Computed values

1. gaseous Hf(NMe2)2(OH), name: bis(dimethylamido)(hydroxo)hafnium: binary-encounter-Bethe (BEB) theory on G0W0 levels//ωB97X-D3(BJ) (remark: not checked against measurements) peak total electron-impact ionization cross section 25.3 Å², electron energy at the peak of the ionization cross section 72 eV
2. SiCl2SiCl3–Cl bond-breaking step Si2Cl6* → SiCl2SiCl3* + Cl* on Si-terminated TaSi2(10-12) with 2.6 N(CH3)2 nm⁻² preadsorbed, 1.53 nm² cell: rev-vdW-DF2 Si-Cl distance in the transition state (breaking bond) 2.55 Å, magnitude of the transition state's imaginary frequency (rigid slab) 127 cm-1, net Bader charge on the adsorbate in the transition state -0.79 e, zero-point correction to the forward barrier -0.05 eV
3. free-standing ZrO2 slab (parent phase: antipolar orthorhombic Pbca, orientation: (001), cation layers: 6), indexed on a 10.1 × 5.3 × 5.1 Å cell, with 2 HF taken up on each face per 53 Å² cell: LDA on r2SCAN+rVV10 geometries (remark: not checked against measurements) surface energy (mean of both faces, relative to the crystal and free HF at 0 K) 0.20 J/m², energy relative to the bulk monoclinic (P21/c) phase and free HF at 0 K 81.4 meV per cation, energy of the crystal that it was cut from relative to the bulk monoclinic (P21/c) phase 26.4 meV per cation
4. O interstitial near the o-HfO2(100)/a-SiO2 interface, 1.2 Å into the amorphous SiO2 from interface 1, bonded to 2 O at charge +2, bonded to 1 Hf + 1 Si at charge -2: HISS (remark: one site in one model; includes a wider rearrangement of the stack; the defect moves or rebonds away from this site; its depth differs with its charge; the same calculation in HSE06 missed its lab check) effective correlation energy U (charge +1) 1.10 eV, effective correlation energy U (charge 0) 0.96 eV
5. Si-rich a-SiN:H (13% H) containing one added Ge atom, charge 0, mean over cells: DD-PBE0 on r2SCAN geometries (remark: not checked against measurements; the glass is a bond-switching model) barrier to migrate 10 Å from its lowest site 3.44 eV
6. HCOOH/GaN(10-10) adsorption system with a bare substrate, coverage 1.01 per nm², intact: r2SCAN+rVV10 (remark: at best metastable, as a reacted form is lower in r2SCAN+rVV10) shortest bond from adsorbate O to surface Ga 1.85 Å, shortest bond from adsorbate C to surface N 1.51 Å, shortest hydrogen bond (O-H···N, from the adsorbate's H to the acceptor) 2.17 Å, largest change in C-O bond length on adsorption 0.198 Å, largest change in O-H bond length on adsorption 0.006 Å, largest change in C-H bond length on adsorption 0.001 Å
7. In2O3 in the amorphous state, O atom (bonded to 3 In; to 4 In without the defect; 2.66 Å from the defect) at an O vacancy (charge +2; the missing O was bonded to 3 In; nearest metals In at 2.3 Å, In at 2.3 Å, In at 2.6 Å, In at 3.0 Å and In at 3.5 Å): HSE06 on r2SCAN geometries (remark: such values missed their lab check; a learned potential made the glass; includes a lasting rearrangement of the glass) quadrupole coupling C_Q of ¹⁷O 5.53 MHz
8. amorphous In-Zn mixed oxide with a molar In-to-Zn ratio of 1:5, Zn atom (bonded to 4 O; 3.51 Å from the defect) at an O vacancy (charge +2; the missing O was bonded to 4 Zn; nearest metals Zn at 1.9 Å, Zn at 2.2 Å, Zn at 2.5 Å, Zn at 2.5 Å and Zn at 3.3 Å): DFT-r2SCAN (remark: not checked against measurements; a learned potential made the glass; without the cell's charged background, about 0.2 eV higher per unit of positive charge; with the core hole its sign may differ) initial-state Zn 1s binding-energy shift (relative to its element's mean in the defect-free film) 0.12 eV, initial-state Zn 1s binding-energy shift (relative to the same atom without the defect) -0.01 eV
9. Dy2O3 (space group Ia-3), Dy-site Ru, on the 8a site with 6 O neighbours at a mean 2.28 Å: DD-RSH-CAM (remark: not converged with the cell's size; less sure for a partly filled d or f shell; a charge may not be stable; the carriers may be the host's own; the host's gap may be too wide) transition level above valence band (+4/+3) 0.37 eV, transition level below conduction band (+4/+3) 6.35 eV, transition level above valence band (+3/+2) 0.57 eV, transition level below conduction band (+3/+2) 6.16 eV
10. amorphous SiO2 with a surface concentration of 1.4 free –OH sites/nm², etch step (*O)2SiF2 + HF(g) + H2O(g) → (*O)SiF3 + *OH + H2O(g) (HF breaking the Si-O back bond, with H2O as the proton's relay; once the site has reacted with 1 HF), at the Si that starts bonded to F at 1.58, F at 1.58, O at 1.59 and O at 1.61 Å, whose 1.61 Å bond breaks, 1.45 nm² cell: transition-state theory on RPBE//r2SCAN+rVV10 (remark: r2SCAN+rVV10 missed its lab check on barriers; one patch of a glass that a learned potential made; one site of one small amorphous model; the surface is metastable, as it has a lower form) log10 of the rate constant of crossing the barrier in s⁻¹ (from the adsorbed state, 25 °C) -15.7, log10 of the rate constant of crossing the barrier in s⁻¹ (from the adsorbed state, 250 °C) -4.3, log10 of the rate constant of crossing the barrier in s⁻¹ (from the adsorbed state, 600 °C) 1.8
11. interstitial-type H defect near the boundary of non-crystalline Y2O3 on non-crystalline SiO2, 2.0 Å into the amorphous SiO2 from interface 1, bonded to 1 O at charge +1, bonded to 1 Si at charge -1, Fermi level at the VBM of amorphous Y2O3, against H2 molecules: DFT-r2SCAN (remark: one site in one model; includes a wider rearrangement of the stack; the H stays a proton, with its electrons on the stack's own atoms; not checked against measurements) formation energy (charge 0) 1.83 eV
12. GaAs (space group F-43m), Be on Ga's site at the Ga core of the perfect 60° dislocation, Burgers vector 1/2⟨110⟩, line along ⟨110⟩, glide plane (111), core structure: glide set, with a 5/7 ring and a single period, one defect per 16.0 Å of line: HSE06 on r2SCAN geometries (remark: the same calculation in r2SCAN missed its lab check in Si; includes the potential of a charged line, which depends on the cell) binding energy to the dislocation (positive if they attract, charge -1) 0.30 eV
13. reaction SiH2Br2* → SiHBr2* + H* on Si-terminated ZrSi2(021) (axes c < a < b): r2SCAN+rVV10//rev-vdW-DF2 (remark: not checked against measurements) reaction energy (each species adsorbed separately) -1.42 eV
14. anatase TiO2 (space group I41/amd), Ti-site Cr, net spin 2 μB at charge +2 and 1 μB at charge +1: DFT-r2SCAN (remark: the same atoms are lower as another defect; the spin is unsure; the host also self-traps holes; from an extrapolated curve; such barriers missed their lab check, and real ones can be far lower) classical capture barrier from the configuration-coordinate curves (hole capture at charge +1) 0.18 eV, Marcus capture barrier (hole capture at charge +1) 0.20 eV
15. bilayer of boron phosphide on WSSe (S-W-Se from the bottom) in AbA Cb stacking, sites lettered from the bottom, anions in capitals, strained to a common lattice: HSE06-D3(BJ) on r2SCAN+rVV10 geometries (remark: not checked against measurements; sensitive to the layer spacing, which this method didn't relax) energy relative to AbA Ba stacking -31.83 meV per unit cell
16. TiN(111)–Hf0.5Zr0.5O2–TiN(111) sandwich structure with Hf0.5Zr0.5O2 in the orthorhombic phase, Ti atom (bonded to 4 N at 2.07 to 2.15 Å and 1 O at 2.14 Å; bonded to the added N; in the electrode's outer plane that the polarization points towards) at interstitial N (1.4 Å outside the electrode's outer plane that the polarization points towards) in a stack: PBEsol ΔSCF on r2SCAN geometries (remark: atoms' shifts narrowly missed their lab check; one small model of the interface; the stack's own moments are left out) core-level Ti 2p3/2 binding energy (from the Fermi level, calibrated to one measured line) 455.22 eV, core-level Ti 2p binding-energy shift (relative to the mean line inside the electrode without the defect) -0.34 eV, initial-state part of the Ti 2p shift (relative to the mean line inside the electrode without the defect) -0.42 eV, final-state (screening) part of the Ti 2p shift (relative to the mean line inside the electrode without the defect) 0.08 eV
17. amorphous InGaZnO4 with 6.9 OH per nm², band of the O-H stretch of hydrogen-bonded OH bonded to Sn (one mode per cell) at the reacting site after the step O-SnMe3* + H2O → O-SnMe2(OH)* + CH4 (earlier: SnMe4 binds at O-H and loses Me as CH4), 1.2 nm² cell: DFT-PBEsol (remark: not checked against measurements; one small patch, and a learned potential made the glass; another conformer than in r2SCAN+rVV10; the product may have lower forms) infrared intensity (per cell, field normal to the surface) 19 km/mol
18. Ga dangling bond (backed by two As and one O) with added NH2 near the interface of Al2O3 on cation-terminated In0.5Ga0.5As(001), 0.3 Å into the In0.5Ga0.5As from interface 2, the lower cation-terminated (001) face of In0.5Ga0.5As against Al2O3: DFT-r2SCAN (remark: one site in one model; the site was built around H, so may be tight; a lower structure may be missing; the passivant also bonds to other atoms; not checked against measurements) binding energy (positive if bound) relative to a free NH2 radical (charge 0 before and after) 3.42 eV, binding energy (positive if bound) relative to a free NH2 radical (Fermi level at the VBM of In0.5Ga0.5As) 2.55 eV, binding energy (positive if bound) relative to a free NH2 radical (Fermi level at mid-gap of In0.5Ga0.5As) 2.65 eV, binding energy (positive if bound) relative to a free NH2 radical (Fermi level at the CBM of In0.5Ga0.5As) 2.75 eV
19. amorphous indium gallium zinc oxide with an atomic ratio of In:Ga:Zn = 2:1:1, O atom (bonded to 2 In, 1 Ga and 1 Zn; 3.48 Å from the defect) at an O vacancy with one H 2.6 Å away (charge -1; as H on metal; the missing O was bonded to 3 In; the metals nearest to the vacant site are In at 1.7 Å, In at 1.8 Å, In at 2.3 Å, In at 3.1 Å and Ga at 3.4 Å): DFT-r2SCAN (remark: not checked against measurements; a learned potential made the glass; it may ionize in a larger cell; metals trap two of the electrons, and in HSE06 such forms are almost never as stable as charge +1; without the cell's charged background, about 0.2 eV higher per unit of positive charge; with the core hole its sign may differ) initial-state O 1s binding-energy shift (relative to its element's mean in the defect-free film) -0.01 eV, initial-state O 1s binding-energy shift (relative to the same atom without the defect) 0.17 eV
20. MgO, Mg-site Tc, charge +1, spin 1, about D4h symmetry, nucleus: Tc with 6 O at 2.05 to 2.12 Å, part of the defect and with the most spin: DD-PBE0 on HSE06 geometries (remark: not checked against measurements) quadrupole coupling eQVzz/h of ⁹⁹Tc -42.6 MHz
21. polar orthorhombic (Pca21) HfO2 with Ce on 12.5% of the cation sites, (111) film at 0% biaxial strain, one quasi-random Hf28Ce4O64 cell, lowest unconstrained path found for polarization reversal in 32 formula units: HSE06 on r2SCAN+rVV10 geometries calculated band gap (at the transition state) 3.94 eV
22. In vacancy in the interface region of HfO2 on In-terminated InAs(001), 6.7 Å into the InAs from interface 2, the lower cation-terminated (001) face of InAs against HfO2, at a site bonded to 4 As: DFT-r2SCAN (remark: one site in one model; the defect moves or rebonds away from this site; the same calculation in HSE06 missed its lab check) effective correlation energy U (charge +2) -0.84 eV, effective correlation energy U (charge +1) 1.09 eV
23. the reaction NH3* + O* → NH2* + OH* on Al/Cu-terminated θ-CuAl2(101): optB88-vdW//rev-vdW-DF2 (remark: not checked against measurements) reaction energy (each species adsorbed separately) 0.46 eV
24. the reaction N2O* → NO* + N* on Ru(0001) precovered with 9.8 O per nm², 1.02 nm² cell: harmonic transition-state theory on RPBE//rev-vdW-DF2 (remark: the barrier may be too high, as the path starts above the reactants' lowest state) log10 of the forward rate constant in s⁻¹ (200 °C) 0.6, log10 of the forward rate constant in s⁻¹ (300 °C) 2.6, log10 of the forward rate constant in s⁻¹ (400 °C) 4.0, log10 of the backward rate constant in s⁻¹ (300 °C, per site at unit coverages) -2.4, log10 of the reaction probability per collision from the gas (300 °C, if the layer doesn't block it) -12.6